Computed values

HfZrO4 (hafnium zirconate) (Pc, No. 7), fluorine–tungsten defect pair (F_O–W_Hf), polar orthorhombic phase, Hf and Zr in alternate (001) planes, charge +1, spin 1, on the O site with 2 Hf and 1 Zr at a mean 2.11 Å, about C1 symmetry, nucleus: Hf with 7 O at 2.05 to 2.26 Å, 3.48 Å from the atom with the most spin
functional: DD-PBE0 on HSE06 geometries
remark: hardly checked against measurements for such a metal; the isotropic part lacks core polarization
isotropic hyperfine coupling constant of ¹⁷⁷Hf: 6.93 MHz
axial part (A∥ − A_iso)/2 of the ¹⁷⁷Hf hyperfine tensor: 0.35 MHz

monoclinic HfO2 (P21/c), Y on Hf's site next to interstitial Li, charge +1, spin 1/2, about C1 symmetry, nucleus: Hf with 7 O at 2.03 to 2.23 Å, 2.23 Å from the atom with the most spin
functional: hybrid DFT (HSE06)
remark: a lower, rearranged state exists; the isotropic part lacks core polarization
isotropic hyperfine coupling constant of ¹⁷⁷Hf: -14.0 MHz
axial part (A∥ − A_iso)/2 of the ¹⁷⁷Hf hyperfine tensor: -0.66 MHz